DFT results

r2SCAN predicts that ScAgAl (space group #38) has a mean atomic volume of 18.8 Å^3/atom.

r2SCAN predicts that Zn₂PtAg (space group #123) has a D(E) averaged from about 0.2 eV below to about 0.2 eV above EF of 0.211 states/eV per atom, an orientationally averaged unscreened plasma frequency of 7.345 eV, a free-carrier plasma energy in the ab plane of 6.667 eV, an unscreened plasma frequency along c of 8.541 eV, a bulk resistivity × MFP, directional mean of 11.94 10⁻¹⁶ Ω m² and a ρλ figure of merit for basal-plane transport of 13.94 10⁻¹⁶ Ω m².

TASK predicts that Cs2PbS2O8 (space group R-3m) has a calculated bandgap of 6.16 eV.

HSE06 gives Ti2Ge5C7 (space group R3m) (on the lattice of Ti2Si5C7) (remark: without LO-TO splitting) a top zone-centre optical mode of 891 1/cm.

MEAM (force field) gives Pt₇Ni₂ (space group #162) ((112̄0) in-plane biaxial strain of +2.4%, no out-of-plane cell relaxation) a min. optical phonon freq. at Γ (imag. as negative) of 65.20 1/cm.

PBEsol gives rock-salt tin selenide (space group #225) (uniaxial strain ∥ [110]: +2.4%, transverse dimensions constant) (remark: doubtful; without LO-TO splitting) a top zone-centre optical mode of 30 1/cm.

r2SCAN predicts that Ta4Pd5Au (space group Cmmm) has a min. optical phonon freq. at Γ (imag. as negative) of 74.49 1/cm.

r2SCAN gives Mg₄Ga₄P₃N (space group #107) a mean atomic volume of 17.8 Å^3/atom.

PBEsol gives ordered Rb₁.₅K₀.₅Te (space group #115) a conduction-band effective mass of 0.29 m_e.

rVV10 gives Cu₂CrS₄ (space group #121) (under 8 GPa pressure) a mean atomic volume of 17.1 Å^3/atom.

PET-MAD-S 1.6 (machine-learned potential) gives HfWCS (space group #187) a K0 of 171 GPa.

PET-MAD-S 1.6 (machine-learned potential) gives BaZnSnSi₂ (space group #119) a K0 of 51 GPa.

HSE06 gives CsRbYInO₄ (space group #10) a calculated bandgap of 4.06 eV.

PBEsol gives GdYO₂F₂ (space group #12) a polycrystalline longitudinal elastic wave velocity vl of 5.850 km/s, a transverse sound velocity vt of the polycrystalline aggregate of 3.122 km/s and an elastic Debye temperature θD of 439.0 K.

BEEF-vdW predicts that Rb2Pb2S3 (space group C2/m) has a calculated bandgap of 1.10 eV.

r2SCAN gives LuAgZn₂ (space group #166) (at the lattice parameters of LaAgZn₂) a mean nearest-neighbor separation of 2.790 Å and an average distance from the Lu site to its 8 nearest neighbors of 3.184 Å.

HSE06 predicts that Ga₂AlP₂As (space group #156) has a calculated Eg (direct) of 2.432 eV.

SCAN gives Ti4In3 (space group P6/mmm) a D(E) averaged from about 0.2 eV below to about 0.2 eV above EF of 0.483 states/eV per atom.

r2SCAN predicts that ordered Sr₀.₈Ba₀.₂S (space group #139) has a mean atomic volume of 28.8 Å^3/atom.

PBEsol gives Na₂Bi₂O₂SSe (space group #99) an average electronic part of the relative permittivity of 8.336, a n∞ (orientational average) of 2.887 and a min. optical phonon freq. at Γ (imag. as negative) of 11.09 1/cm.

optB88-vdW predicts that LaIr (space group #166) (remark: doubtful) has a mean magnitude of the group velocity on the Fermi surface of 2.202 10⁵ m/s.

PBEsol predicts that Rb₂NaIrO₆ (space group #225) has a formation enthalpy of -1.08 eV atom⁻¹.

PBEsol gives BeZnTe₂ (space group #115) ([001] axis strained uniaxially by -0.75%) a min. optical phonon freq. at Γ (imag. as negative) of 71.49 1/cm, an average electronic part of the relative permittivity of 8.316 and a n∞ (orientational average) of 2.884.

HSE06 predicts that ordered AgBr₀.₂I₀.₈ (space group #139) (biaxial ε∥ = +2%, (110) plane) has a calculated bandgap of 1.77 eV.